{"compound": "dehydrated amorphous SiO2 with 1.4 free OH groups per nm² and strained, exposed Si atoms", "system": "reaction MoOCl4 → MoOCl2* + Cl* + Cl* (in which further bonds part too, opening one of the surface's Si-O bonds), at a gas pressure of 10 Pa, in a 1.45 nm² simulation cell", "method": "transition-state theory on r2SCAN+rVV10", "remark": "this method missed its lab check on sticking probabilities; a lower path may exist; one patch of a glass that a learned potential made; the slab has a lower form; with estimated vibrations", "log10 of the prefactor of the reaction from the adsorbed state in s⁻¹ (250 °C)": 13.0, "log10 of the rate constant of the reaction from the adsorbed state in s⁻¹ (250 °C)": 12.2}
{"compound": "clean Ru(0001) surface", "system": "reaction Ti(NMe2)4 → Ti(NMe2)3* + NMe2* (Ti(NMe2)4 = tetrakis(dimethylamido)titanium) at a full inhibitor layer of bis(dimethylamino)dimethylsilane (bound by SiMe2(NMe2)2 → SiC6H17N2* + ½ H2; 1.9 per nm²), at a gas pressure of 10 Pa, in a 1.57 nm² simulation cell", "method": "transition-state theory on r2SCAN+rVV10", "remark": "not checked against measurements; a structure isn't fully relaxed; from a constrained structure, not a true saddle; the inhibitors move aside, over an unknown barrier; with estimated vibrations", "log10 of the prefactor of the reaction from the adsorbed state in s⁻¹ (250 °C)": 8.1, "log10 of the rate constant of the reaction from the adsorbed state in s⁻¹ (250 °C)": -17.8}
{"compound": "clean W(110) surface", "system": "reaction [C4H10O3P]H* + Ru(EtCp)2 → [C4H10O3P]Ru(EtCp)* + EtCpH (Ru(EtCp)2 = bis(ethylcyclopentadienyl)ruthenium) at a full inhibitor layer of butylphosphonic acid (bound by BuPO3H2 → PC4H10O3* + ½ H2; 5.4 per nm²), at a gas pressure of 10 Pa, in a 1.48 nm² simulation cell", "method": "transition-state theory on r2SCAN+rVV10", "remark": "not checked against measurements; from a constrained structure, not a true saddle; with estimated vibrations", "log10 of the prefactor of the reaction from the adsorbed state in s⁻¹ (250 °C)": 12.6, "log10 of the rate constant of the reaction from the adsorbed state in s⁻¹ (250 °C)": -54.2}